Calculated properties

* gas-phase dissociative electron attachment e⁻ + MoCl5(SMe2) → MoCl5⁻ + Me2S: r2SCAN-D4//ωB97X-D3(BJ) (remark: not checked against measurements) thermochemical threshold energy at 0 K -3.03 eV
* amorphous ternary oxide containing gallium and zinc in a mole ratio of 1 to 5, Zn atom (neighbours O at 1.88, 1.93 and 1.98 Å; H at 1.59 Å; nearest metal Ga at 2.97 Å; 1.59 Å from the defect) at interstitial H (charge 0; as H on metal; nearest metals Zn at 1.6 Å, Zn at 1.7 Å, Zn at 2.6 Å, Zn at 2.7 Å and Ga at 3.3 Å): HSE06 on r2SCAN geometries (remark: a learned potential made the glass; the structure isn't a minimum in HSE06; the isotropic part lacks core polarization; this form is never the stable one in HSE06) isotropic ⁶⁷Zn hyperfine coupling 4.1 MHz, principal ⁶⁷Zn hyperfine value (smallest in size) -4.1 MHz, principal ⁶⁷Zn hyperfine value (middle in size) -9.2 MHz, principal ⁶⁷Zn hyperfine value (largest in size) 25.7 MHz
* Mo-doped Σ3 (112)[1$\bar{1}$0] symmetric tilt grain boundary of fcc Rh, areal solute density 1/0.71 nm⁻²: GGA-PBEsol (remark: only its sign in r2SCAN was checked against measurements) Rice-Wang change in the work of separation per solute atom (negative if embrittling) (solute at its most stable site on either fracture surface) -0.26 eV
* amorphous multicomponent oxide with In, Ga and Zn cations in a mole ratio of 4:2:3, O atom (bonded to 1 Ga and 2 Zn; 3.78 Å from the defect) at interstitial H (charge -1; as H on metal; nearest metals Ga at 1.6 Å, Zn at 2.0 Å, In at 2.7 Å, Zn at 3.0 Å and Zn at 3.3 Å): LAK on r2SCAN geometries (remark: such values missed their lab check; a learned potential made the glass; usually not the lowest form at this charge) quadrupole coupling C_Q of ¹⁷O 4.08 MHz